Computed values

At the DFT (LDA) level, VCsCl6 in R-3, #148 shows a hole eff. mass (directional harmonic avg.) of 0.745 mₑ, an isotropic shear modulus μ (Hill approximation) of 9.27 GPa, a Young's modulus (Voigt–Reuss–Hill average) of 24.54 GPa, an elastic modulus C11 of 40.94 GPa and an elastic modulus C12 of 18.34 GPa.
At the DFT (r2SCAN) level, tetragonal perovskite RuSrO3 in I4/mcm, #140 (under uniaxial strain of -2% in the [001] direction) shows a net spin moment of 0.4 μ_B/atom. Experiment gives unstrained RuSrO3 (Pnma) a saturation moment per atom of 0.32 μB.
According to hybrid DFT (HSE06), Sr2PtAu3 in R-3m has a formation enthalpy of -0.7 eV/atom.
According to hybrid DFT (HSE06), SnNi4SiO8 in F-43m, #216 (pressurized to 8 GPa) has a mean atomic volume of 10 Å³/atom.